Task: estimate the r²SCAN result for LiPrZn2Al2 (Cmmm, No. 65) (remark: 4f moments left out).
Answer: magnetic moment per atom 0.00 μB/atom

Q: What does r2SCAN+rVV10 give for scheelite-type yttrium orthovanadate?
A: The formation enthalpy is -3.33 eV/atom.

Task: estimate the r²SCAN result for LiNbO3-type zinc metatitanate (R3c, No. 161).
Answer: minimum principal strain per unit electric field along the polar axis -1.1 pC/N, maximum thickness-shear mode (TSM) coupling k² 18.8 %, maximum effective transverse piezoelectric coefficient e31,f 2.98 C/m2 and max. harvester FoM e31,f²/ε 23.8 GPa

Task: estimate the r²SCAN result for KBaBi (P63/mmc).
Answer: theoretical density 5.21 g/cm^3, signed distance to the hull of all other phases (positive above) -51 meV/atom and E_coh 2.66 eV/atom

Task: estimate the r2SCAN+rVV10 result for ScZnSb (P4/nmm, No. 129).
Answer: calculated bandgap energy 0.00 eV

Task: estimate the Boltzmann equation in PET-OMat, on a structure that the potential relaxed and DFT didn't result for ordered TiPtSn0.5Si0.5 (I-42d, No. 122) (temperature: 300).
Answer: mean LTC at 300 K (phonon Boltzmann equation, machine-learned force field) 14.44 W/(m K), largest principal value of the lattice thermal conductivity tensor at 300 K (machine learning interatomic potential, phonon BTE) 14.84 W/(m K), smallest principal value of the MLIP-based BTE lattice thermal conductivity tensor at 300 K 13.64 W/(m K), lattice thermal conductivity anisotropy ratio κ_max/κ_min at 300 K (BTE, machine-learned potential) 1.09, orientation-averaged phonon thermal conductivity at 300 K excluding phonon-isotope scattering (BTE with MLIP force constants) 14.73 W/(m K) and average phonon broadening relative to mode frequency at 300 K from the BTE with a machine-learning force field 0.51 %

Q: What does HSE06 give for TaNS (R-3m, No. 166)?
A: The calculated minimum direct energy gap is 1.56 eV, the calculated E_g^SOC is 1.46 eV, the theoretical density is 7.29 g/cm^3 and the signed distance to the hull of all other phases (positive above) is -48 meV/atom.

Task: estimate the r2SCAN+rVV10 result for Hg2SiTe4 (I-4) (temperature: 300).
Answer: c-axis κ_lat at 300 K from first-principles Boltzmann transport (r²SCAN) 0.87 W/(m K)

Task: estimate the r2SCAN+rVV10 result for Sc3SbTe2 (Immm, No. 71).
Answer: plasma frequency anisotropy ω_p,mid/ω_p,max along the principal axes 0.93, α_sol (flat surface) 59 %, plasmonic quality factor −ε_1/ε_2 at 350 nm 0.00, spectral reflectance at 350 nm 35 % and difference in %R between polarizations (λ = 350 nm) 3 points

Q: What does r²SCAN give for NaCuAl2Te4 (I-4)?
A: The shear modulus G is 14 GPa and the modulus of elasticity is 37 GPa.

Q: What does r²SCAN give for Os2Si (Fm-3m, No. 225)?
A: The V/N is 14.8 Å3/atom.

Task: estimate the r²SCAN result for La3MnN5 (I4/mcm, No. 140).
Answer: formation enthalpy -1.25 eV/atom

Q: What does r2SCAN, quasi-harmonic to first order give for LiZn3 (Pnma, No. 62)?
A: The direction-averaged linear expansion coefficient α_L(300 K) computed with the r2SCAN functional is 28.8 10⁻⁶/K, the thermodynamic Gruneisen parameter γ_th at T = 300 K from the r2SCAN meta-GGA is 1.98 and the (∂P/∂T)_V at 300 K (r2SCAN) is 5.40 MPa/K.

Task: estimate the r²SCAN result for AgCuHgZnBr6 (P2, No. 3).
Answer: high-frequency dielectric constant ε_∞ (r2SCAN) 4.33

Task: estimate the r2SCAN with the gap of HSE06, with independent particles result for RhIr3Sb4Se4 (R3).
Answer: film extinction coefficient at 365 nm 2.51 and refractive index n of the film at 365 nm 4.10

Task: estimate the r²SCAN result for MnAlAsSe (Pmm2) (temperature: 300).
Answer: four-phonon contribution to the total scattering rate of heat-carrying phonons at 300 K (BTE, r2SCAN) 20.5 % and thermal-conductivity-weighted median phonon mean free path at 300 K from r2SCAN BTE calculations 75.7 nm

Task: estimate the r²SCAN result for Nd2Zn6SnGe2 (Amm2, No. 38).
Answer: theoretical density 7.33 g/cm^3, signed distance to the hull of all other phases (positive above) 33 meV/atom and N(E_F) 0.15 per eV per atom

Task: estimate the r²SCAN result for HoTm (P-6m2, No. 187) (remark: 4f moments left out).
Answer: magnetic moment per atom 0.59 μB/atom

Task: estimate the r²SCAN result for CdGe6Te7 (R3, No. 146).
Answer: shear modulus G 14 GPa and modulus of elasticity 35 GPa

Task: estimate the r2SCAN+rVV10 result for HgBSe (R-3m, No. 166).
Answer: majority-minus-minority spin polarisation of the current 0.00 %, Fermi velocity (RMS average) 4.37 10⁵ m/s, min. plasma freq. over all directions 0.57 eV, ρλ product 115.5 10⁻¹⁶ Ω m², ρ × λ (best axis) 82.6 10⁻¹⁶ Ω m² and ρλ along the worst axis 562.4 10⁻¹⁶ Ω m²

Q: What does r²SCAN give for MoPd3Pt3 (P63/m)?
A: The bulk modulus B is 240 GPa.

Task: estimate the r2SCAN+rVV10 result for Ba2SbI (R-3m, No. 166).
Answer: formation enthalpy -1.67 eV/atom

Task: estimate the r²SCAN result for TiB2O5 (P2_1/c, No. 14).
Answer: magnetic moment per atom 0.00 μB/atom

Task: estimate the r²SCAN result for Os2ZrSn (Fm-3m, No. 225) (temperature: 300).
Answer: c-axis κ_lat at 300 K from first-principles Boltzmann transport (r²SCAN) 23.28 W/(m K)